Computed values

As measured, unstrained CuBiS2 (Pnma) has a band gap of 1.65 eV (approximate value). emplectite CuBiS2 (-2.4% uniaxial strain along [001], other dimensions held) was studied in sX-LDA, where its theoretical band gap equals 1.27 eV.